First-principles data

We ran r2SCAN+D3(BJ)-ATM on Cl substituting for C in HfTaC2 (R-3m) (1 in 14) and found that its D(E) averaged from about 0.4 eV below to about 0.4 eV above EF is 0.226 states/eV per atom. When Pb substituting for Al (site 1 of 5) in WMoAl10 (P312) (10% Pb) is calculated with LDA, the D(E) averaged from about 0.4 eV below to about 0.4 eV above EF is 0.267 states/eV per atom. When NbW3Se8 (Pmm2, #25) is calculated with GFN1-xTB (tight binding), the D(E) averaged from about 0.4 eV below to about 0.4 eV above EF is 0.356 states/eV per atom. We ran PBE on Ga incorporated on the Au sublattice (Ga_Au) in Pt2AuAg (P2/m, #10) (Ga doping level: 25%) and found that its D(E) averaged from about 0.4 eV below to about 0.4 eV above EF is 0.478 states/eV per atom. When C15 TaV2 (Fd-3m, #227) is calculated with r2SCAN+rVV10 (remark: doubtful), the D(E) averaged from about 0.4 eV below to about 0.4 eV above EF is 0.995 states/eV per atom. We ran r2SCAN on O incorporated on the C sublattice (O_C) (next to 2 Hf and 4 Zr) in ordered Hf0.5Zr0.5C (P4/mmm, #123) (O doping level: 12.5%) and found that its D(E) averaged from about 0.4 eV below to about 0.4 eV above EF is 0.185 states/eV per atom. We ran PBEsol on O incorporated on the N sublattice (O_N) (next to 6 W) in Ta2W3CN4 (P-6m2, #187) (O doping level: 8.33%) and found that its D(E) averaged from about 0.4 eV below to about 0.4 eV above EF is 0.381 states/eV per atom. When Mg substituting for Au in Li2AuP (P63/mmc) (25% Mg) is calculated with revPBE, the D(E) averaged from about 0.4 eV below to about 0.4 eV above EF is 0.124 states/eV per atom. We ran vdW-DF-cx on Sb incorporated on the S sublattice (Sb_S) in FeS (ferrous sulfide) (P4/nmm, #129) (Sb doping level: 25%) and found that its D(E) averaged from about 0.4 eV below to about 0.4 eV above EF is 0.844 states/eV per atom. When the neutral N self-interstitial (N_i) in TaW2N3 (P-6m2, #187) (24 atoms per supercell) is calculated with r2SCAN, the D(E) averaged from about 0.4 eV below to about 0.4 eV above EF is 0.360 states/eV per atom. We ran PBEsol on Si3C (Imm2, #44) and found that its D(E) averaged from about 0.4 eV below to about 0.4 eV above EF is 0.157 states/eV per atom. When Si2CGe (P3m1, #156) is calculated with PBEsol, the D(E) averaged from about 0.4 eV below to about 0.4 eV above EF is 0.147 states/eV per atom. When a neutral He interstitial (He_i) in Sc2BC2 (I4/mmm, #139) (25 atoms per supercell) is calculated with r2SCAN, the D(E) averaged from about 0.4 eV below to about 0.4 eV above EF is 0.311 states/eV per atom. We ran PBEsol on Ge incorporated on the Si sublattice (Ge_Si) (site 5 of 5) in Mo2Pt4NiSi5 (Pm, #6) (1 of 10 replaced) and found that its D(E) averaged from about 0.4 eV below to about 0.4 eV above EF is 0.467 states/eV per atom. We ran PBE on the neutral Sn self-interstitial (Sn_i) in ordered Si0.5Ge0.25Sn0.25 (R3m, #160) (52 atoms per supercell) and found that its D(E) averaged from about 0.4 eV below to about 0.4 eV above EF is 0.137 states/eV per atom. When Ni incorporated on the Cr sublattice (Ni_Cr) in NbCrP (Pnma, #62) (1 of 8 replaced) is calculated with PBE, the D(E) averaged from about 0.4 eV below to about 0.4 eV above EF is 0.759 states/eV per atom, the spin polarization around the Fermi energy is 9.41 %, the net μ_spin per cell is 8.29 Bohr magnetons and the highest spin magnetic moment among all atomic sites is 1.128 Bohr magnetons. When a neutral Mn-on-Si antisite in CaMnSi (P4/nmm) (24-atom cell) is calculated with PBEsol (remark: doubtful), the D(E) averaged from about 0.4 eV below to about 0.4 eV above EF is 0.819 states/eV per atom, the spin polarization around the Fermi energy is -18.42 %, the net μ_spin per cell is 12.02 Bohr magnetons and the highest spin magnetic moment among all atomic sites is 1.840 Bohr magnetons. When a neutral W monovacancy (V_W) in WTaS3Se (P3m1, #156) (24 atoms per supercell) is calculated with PBE, the D(E) averaged from about 0.4 eV below to about 0.4 eV above EF is 0.607 states/eV per atom. We ran PBEsol on 3R-calcium disilicide (R-3m, #166) (remark: doubtful: the average over energy may be far from the value at the Fermi level itself, and can even change the other way) and found that its D(E) averaged from about 0.4 eV below to about 0.4 eV above EF is 0.225 states/eV per atom. When P substituting for O (next to 3 Cu and 1 Zn) in CuZnO2 (P3m1) (1 in 18) is calculated with LDA, the D(E) averaged from about 0.4 eV below to about 0.4 eV above EF is 0.624 states/eV per atom. We ran PBEsol on TiReGe (P31m, #157) and found that its D(E) averaged from about 0.4 eV below to about 0.4 eV above EF is 0.306 states/eV per atom. We ran TPSS on LiAgPdH2 (Cmcm) and found that its D(E) averaged from about 0.4 eV below to about 0.4 eV above EF is 0.113 states/eV per atom. We ran LDA on a neutral H interstitial (H_i) in 1T-titanium diselenide (27 atoms per supercell) and found that its D(E) averaged from about 0.4 eV below to about 0.4 eV above EF is 0.353 states/eV per atom. When a neutral S vacancy (site 3 of 4) in VW2NbS8 (Pmm2) (24-atom cell) is calculated with PBE, the D(E) averaged from about 0.4 eV below to about 0.4 eV above EF is 0.358 states/eV per atom, the spin polarization around the Fermi energy is -14.18 % and the highest spin magnetic moment among all atomic sites is 0.985 Bohr magnetons.